Calculated properties

Task: estimate the r²SCAN result for Ba2Fe6O11 (Pnnm).
Answer: heat of formation -2.04 eV per atom